Computed values

Compound, Space group, Theory, Formation enthalpy [eV atom⁻¹]
tetragonal WPt₃, "I4/mmm, tetragonal", r²SCAN, -0.2
tetragonal Zr₂SnO₂, "I4/mmm, tetragonal", r²SCAN, -2.3